First-principles data

Crystal & Space group & System & Theory & Result \\
\hline
Pt$_{3}$Rh$_{3}$Mg$_{4}$In$_{2}$ & P4/mmm, No. 123 & (1,1) superlattice & DFT (PBEsol) & ΔH$_{f}$ -0.59 eV/atom \\
ZrCl$_{2}$Br$_{2}$ & P2/c, No. 13 & - & HSE06+BSE & binding energy E$_{b}$ of the lowest-energy direct exciton 1.984 eV; energy of the first bright exciton 3.321 eV \\